Calculated properties

We ran RPBE//rev-vdW-DF2 on the reaction Ru(C6H6)(chd)* → Ru(C6H6)* + chd* on Ru(10-15) precovered with 5.9 O per nm² (1.69 nm² cell, chd: 1,3-cyclohexadiene) (remark: the layer rearranges into a higher form than its reference, and a lower one may exist; an adsorbate's ring lies on the surface, and has nearly left its metal; the barrier may be far too high, as the path may not begin at the reactant's lowest pose; the search may have missed a lower arrangement of the layer; no saddle was found on the path) and found that its proposed-path barrier height above the adsorbed initial state is 0.20 eV.